Computed values

the gas-phase dissociative ionization e⁻ + WCl4Br → WCl4⁺ + Br + 2 e⁻ | B2GP-PLYP-D3(BJ)//ωB97X-D3(BJ) (remark: not checked against measurements) | thermochemical threshold at 0 K: 10.31 eV
reaction cyclo[C(CH2CH3)(SiH2)CHCHCHCH]* → (EtCp)* + SiH2* on Ni/Si-terminated NiSi(010) (axes b < a < c) | optB88-vdW//rev-vdW-DF2 (remark: not checked against measurements) | reaction energy for separately adsorbed reactants and products: -0.43 eV